TaPt4 in I4/m by LDA → DOS within ~0.2 eV of EF 1.040 states/eV per atom
CsScS2 in P63/mmc by HSE06 → cell volume per atom 25.8 Å^3/atom